DFT results

PBEsol on r²SCAN+rVV10 geometries run on 8-formula-unit CaTiO3 perovskite supercell with 1 Nd substituted for Ca and 1 Al for Ti, one SQS supercell relaxed to zero stress, P1 symmetry, pseudocubic a ≤ b ≤ c (remark: this method missed its lab check) finished: a-axis high-frequency permittivity ε_∞ = 5.92, clamped-ion permittivity along the b axis = 5.96, optical-frequency dielectric constant for E ∥ c = 5.89
r²SCAN on r²SCAN+rVV10 geometries run on amorphous La2Si2O7 network, reaction Si-O + HF → Si-F + H-O of one molecule with one Si-O bond, one scissile bond of 1.64 Å chosen for a low-energy product, 4 O around the attacked Si, 1 Si and 2 La around the leaving O at 96° and 108° to the scissile bond (remark: not checked against measurements; a learned potential made the glass; other bonds change too; the search is unsure in glasses with a metal) finished: energy of the pre-reaction complex relative to the gas-phase molecule and the bare glass = -0.66 eV